r²SCAN gives a (110) slab of AuAgCs2 (Fm-3m) a specific surface energy of 0.2 J/m2.
r²SCAN gives Ti5C2S (P63mc) a theoretical energy gap of 0.0 eV.
PBEsol+DMFT at 600 K with a fixed double counting predicts that Ni4Co3 (I4/mmm) (double counting: fixed, bands: pbesol, kelvin: 600) has a DMFT magnetic-ion character of the band-edge states (lesser of the two edge values, 0 if there is no gap or a broad band defines it) of 0.00 %.
r²SCAN gives Ga3N2 (Pm) a heat of formation of -0.5 eV atom⁻¹.
r²SCAN+rVV10 predicts that SrSn2Sb2 (R-3m) has a net magnetic moment μ of 0.0 μB/atom.
Measurements on Fe(OH)3 (amorphous) find a formation enthalpy of -196.7 kcal/mol (298 K). r²SCAN+U+rVV10 predicts that FeO(OH)·H2O (P2_1/c) has a heat of formation of -1.3 eV atom⁻¹.
BEEF-vdW against the same mixture relaxed again gives SnSb2O7 (C2/c) (compare: mixture) a formation energy from competing phases (BEEF-vdW) of -3 meV atom⁻¹.
r²SCAN+rVV10 predicts that MoGe4P4 (P-1) has a volume of 19 A^3/atom.
HSE06 gives BeFeS4C4N4 (P2/m) a theoretical energy gap of 2.8 eV.
HSE06 gives MoMg3N4 (C2/m) a theoretical minimum direct energy gap of 2.94 eV.
r²SCAN+DMFT at 600 K predicts that TaNiN2 (R-3m) (double counting: following, bands: r2scan, kelvin: 600) has a DMFT magnetic-ion character of the band-edge states (lesser of the two edge values, 0 if there is no gap or a broad band defines it) of 64 %.
derived from diffusion Monte Carlo on cohesion (with LDA's fixed nodes) and from the RPA on formation and cohesion (on r²SCAN's orbitals) predicts that AlSr2SbO6 (Fm-3m) has a cohesive-energy deficit in the random-phase approximation (RPA) of 0.22 eV atom⁻¹.
r²SCAN+rVV10 predicts that TaCN3 (Pm) has a heat of formation of -0.2 eV atom⁻¹.
r²SCAN+U gives AlCoO3 (R32) a G of 169 GPa and a Young modulus of 418 GPa.
r²SCAN+rVV10 predicts that GaZnPO (P2_1) (without spin polarization) has a volume of 16 A^3/atom.
r²SCAN predicts that Pb2AlOsO6 (Fm-3m) has a net magnetization of 0.00 T.